2H-aluminium nitride, Zr-O pair (Zr_{Al}–O_{N}), charge +1, spin 1/2, about Cs symmetry, nucleus: Al with 4 N at 1.86 to 1.90 Å, 3.19 Å from the atom with the most spin, mean of 2 alike by r2SCAN on HSE06 geometries (remark: the isotropic part lacks core polarization) → isotropic ²⁷Al hyperfine coupling a 16.5 MHz, axial ²⁷Al hyperfine coupling b (A∥ = a + 2b) 1.22 MHz